DFT results

Y₅Co₂Cu in No. 69, neutral Cu_{Co} center, supercell size: 32 atoms, reference: pure elements by DFT-PBEsol (remark: doubtful: it relaxed to a cell whose proportions differ from the given one's by over 8%) => formation energy 0.2 eV
C14 Mg2Lu in P63/mmc by DFT-r2SCAN => lattice constant a 5.947 Å, lattice constant c 9.685 Å, density 5.006 g/cm³, mean distance to the nearest neighbour 3.101 Å, shortest distance between two atoms 2.896 Å; vs experimental value: a = 5.96, c = 9.71 Å (MgZn2 type)